Cs<sub>2</sub>AgCl<sub>2</sub>F<sub>2</sub> (space group Cmce) | r²SCAN+rVV10 | principal EFG component V<sub>zz</sub> at the Cl site 13.7 ×10²¹ V/m² | asymmetry parameter of the electric field gradient at Cl 0.07 | magnitude of C<sub>Q</sub>(Cl) 27.1 MHz | maximum chlorine nuclear quadrupole resonance (NQR) frequency 13.6 MHz | principal EFG component V<sub>zz</sub> at the F site 12.6 ×10²¹ V/m² | asymmetry parameter of the electric field gradient at F 0.13